According to r2SCAN meta-GGA, B(Si) in alpha-quartz SiO2 (charge -1, C2 symmetry, atom: the defect's B, with 4 O as neighbours) has an Einstein wavenumber ν̃_E in the stiffest direction with the remaining atoms held fixed of 856 cm⁻¹, a middle principal Einstein frequency of the atom with the rest of the lattice held fixed of 817 cm⁻¹ and an Einstein wavenumber along the softest principal axis (all other atoms fixed) of 815 cm⁻¹.